Computed values

Compound  System  Method  Remark  Result
Al(N,N'-diisopropylacetamidinate)(C$_{2}$H$_{5}$)$_{2}$ adsorbed on Al-terminated Ni$_{2}$Al$_{3}$(10$\bar{1}$1)  iPr-amd: N,N'-diisopropylacetamidinate  r2SCAN+rVV10//rev-vdW-DF2  the same calculation in rev-vdW-DF2 missed its lab check; some starts fell apart, so it may be short-lived  adsorption energy (negative if bound) -1.91 eV; formation energy (against Al(s), CH4(g), NH3(g) and H2(g)) 7.49 eV
SiH$_{4}$ adsorbed on the CO-precovered (3.4 nm⁻²), Co/Si-terminated CoSi(100) surface  1.17 nm² of surface per periodic cell  r2SCAN+rVV10//rev-vdW-DF2  the same calculation in rev-vdW-DF2 missed its lab check on clean surfaces; it may split as it lands; the slab's lower magnetic state isn't used  adsorption energy (negative if bound) -1.51 eV
adsorbed HCHO on Ru(0001) with preadsorbed PF$_{3}$ at 2.9 per nm²  1.02 nm² of surface per periodic cell  optB88-vdW//rev-vdW-DF2  the same calculation in rev-vdW-DF2 missed its lab check on clean surfaces  adsorption energy (negative if bound) -1.41 eV; change in adsorption energy from the clean surface (positive if weaker) -0.05 eV
HNMe2 adsorbed on GaN(0001), with three F for every four top Ga atoms  coverage 0.95 per nm², intact  r2SCAN+rVV10  not checked against measurements; the slab has an unscreened polarization field; a bond of the surface opens  adsorption energy (negative if bound) -2.41 eV
Si$_{3}$H$_{8}$ adsorbed on the silicon-terminated (112) face of tetragonal MoSi$_{2}$ already covered with 8.1 chlorine atoms per square nanometer  1.24 nm² of surface per periodic cell  RPBE//rev-vdW-DF2  the same calculation in rev-vdW-DF2 missed its lab check on clean surfaces; the surface itself rearranges; the layer has a lower arrangement that the search missed; may include a further rebuilding of the surface  adsorption energy (negative if bound) 0.48 eV; change in adsorption energy from the clean surface (positive if weaker) 0.21 eV
TiBr$_{4}$/Al$_{3}$Ti(110) (Al-terminated, Al precoverage 17.1 nm⁻²)  1.4 nm² of surface per periodic cell  optB88-vdW//rev-vdW-DF2  the same calculation in rev-vdW-DF2 missed its lab check on clean surfaces  adsorption energy (negative if bound) -0.80 eV
amorphous Si$_{3}$N$_{4}$ with 4.3 F and 4.3 NH per nm², with adsorbed CH$_{4}$  molecularly adsorbed at 0.86 per nm²  ωB97M-V//r2SCAN+rVV10  not checked against measurements; one small patch, and a learned potential made the glass; the surface is metastable, as it has a lower form  adsorption energy (negative if bound) -0.25 eV
Si$_{2}$Cl$_{6}$ on silicon-terminated CoSi$_{2}$(111) with a pre-existing N,N′-diisopropylacetamidinate (iPr-amd) coverage of 1.3 per nm²  1.49 nm² cell, iPr-amd: N,N'-diisopropylacetamidinate  rev-vdW-DF2  this method missed its lab check on clean surfaces  adsorption energy (negative if bound) -0.52 eV
SiHCl3 adsorbed on Ru/Si-terminated CsCl-type RuSi(110) precovered with 16.5 Ru per nm²  0.97 nm² of surface per periodic cell  r2SCAN+rVV10//rev-vdW-DF2  the same calculation in rev-vdW-DF2 missed its lab check on clean surfaces; the program warned about an electronic state; an adsorbed state may be short-lived; it may split as it lands  adsorption energy (negative if bound) -1.12 eV
SiCl$_{4}$* on Mo$_{3}$Si(110) (Si-terminated) with 8.9 O per nm² pre-adsorbed  1.35 nm² of surface per periodic cell  rev-vdW-DF2  this method missed its lab check on clean surfaces; the layer has a lower arrangement that the search missed  adsorption energy (negative if bound) -0.46 eV; change in adsorption energy from the clean surface (positive if weaker) -0.03 eV
Zr(NMe2)4 adsorbed on bare TiN(111), ending in Ti  molecularly adsorbed at 0.68 per nm²  vdW-DF2  the same calculation in r2SCAN+rVV10 missed its lab check; at best metastable, as a reacted form is lower in r2SCAN+rVV10  adsorption energy (negative if bound) -2.13 eV
CH$_{3}$ adsorbed at 5.7 Cl nm⁻² precoverage on the Ni-terminated δ-Ni$_{2}$Si(100) surface (axes b<a<c)  1.05 nm² of surface per periodic cell  optB88-vdW//rev-vdW-DF2  the same calculation in rev-vdW-DF2 missed its lab check on clean surfaces  adsorption energy (negative if bound) -2.16 eV; change in adsorption energy from the clean surface (positive if weaker) -0.05 eV
phenol adsorbed on Si(111), with one H on each top Si atom  molecularly adsorbed at 0.87 per nm²  ωB97M-V//r2SCAN+rVV10  not checked against measurements  adsorption energy (negative if bound) -0.46 eV
hydroxylated rutile SnO$_{2}$(110) with 4.7 terminal OH and 4.7 bridging OH per nm², with HCOOH adsorbed  molecularly adsorbed at 0.78 per nm²  r2SCAN+rVV10  not checked against measurements; depends on the slab's thickness  adsorption energy (negative if bound) -0.77 eV
SiH2(NHtBu)2 adsorbed on bare GaAs(110)  molecularly adsorbed at 0.55 per nm²  RPBE-D3//r2SCAN+rVV10  the same calculation in r2SCAN+rVV10 missed its lab check  adsorption energy (negative if bound) -0.95 eV
Cu(iPr-amd) adsorbed on Al-terminated θ-CuAl2(001) precovered with 1.1 iPr-amd per nm²  1.83 nm² cell, iPr-amd: N,N'-diisopropylacetamidinate  RPBE//rev-vdW-DF2  the same calculation in rev-vdW-DF2 missed its lab check on clean surfaces  adsorption energy (negative if bound) -2.18 eV; change in adsorption energy from the clean surface (positive if weaker) 0.69 eV